According to harmonic transition-state theory on rev-vdW-DF2, the loss of one F atom from adsorbed CF<sub>2</sub> to the Rh(111) surface, leaving CF* and F* (remark: this method missed its lab check on barriers) has a log10 of the forward rate constant in s⁻¹ (200 °C) of 9.0, a log10 of the forward rate constant in s⁻¹ (300 °C) of 9.7, a log10 of the forward rate constant in s⁻¹ (400 °C) of 10.2 and a log10 of the backward rate constant in s⁻¹ (300 °C, per site at unit coverages) of 3.3.
According to harmonic transition-state theory on optB88-vdW//rev-vdW-DF2, the reaction CCHCH2CCCH2CH2CHO* → CCHCH2CCCH2CH2CO* + H* on Ru(0001) (remark: the same calculation in rev-vdW-DF2 missed its lab check on barriers) has a log10 of the forward rate constant in s⁻¹ (200 °C) of 10.7, a log10 of the forward rate constant in s⁻¹ (300 °C) of 11.3, a log10 of the forward rate constant in s⁻¹ (400 °C) of 11.6 and a log10 of the backward rate constant in s⁻¹ (300 °C, per site at unit coverages) of 6.1.